Simulation summary

When atomic bromine on the bare Mo(110) surface (coverage of 0.89 nm⁻²) is calculated with rev-vdW-DF2, the shortest adsorbate–surface Br–Mo distance is 2.65 Å.